DFT results

When a 2D form of NbScS4 in P2/m (N = 2 layers) is calculated with rev-vdW-DF2, the work function is 6.3 eV.
We ran r2SCAN on As substituting for Se in a sheet of GaSe (25% As) (remark: doubtful) and found that its work function is 5.4 eV.
We ran HSE06@PBE on a sheet of MoSSe in Cm (3 layers) (remark: doubtful) and found that its electron affinity is 3.8 eV.
We ran PET-MAD-S 1.6+D3(BJ) (machine-learned potential) on ordered Ge1.5Si0.5HfN4 in C2 and found that its energy of formation is -0.9 eV per atom.
When HfTiCN in Pm is calculated with PBEsol, the energy of formation is -1.5 eV per atom.
We ran PBE+D3(BJ) on a 2D form of ordered GaTe0.5Se0.5 in P-3m1 (1L) (remark: doubtful) and found that its electron affinity is 4.2 eV.
We ran PBE on the (100) facet of titanium(IV) oxide(B) in C2/m (slab thickness = 17.6 Å) and found that its electron affinity is 4.7 eV. Experiment gives TiO2 (phase not stated) an electron affinity of 3.9 eV.
We ran PBE0@PBE on the (111) cubic barium dichloride surface (slab thickness = 4.3 Å) and found that its calculated smallest direct gap is 7.171 eV.
We ran PBEsol on a substitutional Bi impurity at the Ge site in GeSi4C in P3m1 (ε_biaxial = -2%, strain plane (0001) in the ordered-cell basis, doping level 1/4) and found that its density of states within about 0.4 eV of the Fermi level is 0.226 states/eV per atom.
When the (100) θ-CuAl2 surface in I4/mcm (slab thickness = 9.1 Å) is calculated with EAM (force field), the surface energy is 1.3 J/m².
When Sb substituting for Se (site 1 of 2) in Al4TeSe2S in P3m1 (1 in 8) is calculated with MACE-MPA-0+D3(BJ) (machine-learned potential), the substitution energy is 1.8 eV.
When Ga substituting for Si (next to 3 Mo, 5 Si, 1 Ta and 1 Ti) in TiTaMo2Si8 in C222 (12.5% Ga) is calculated with vdW-DF-cx, the density of states within about 0.4 eV of the Fermi level is 0.376 states/eV per atom.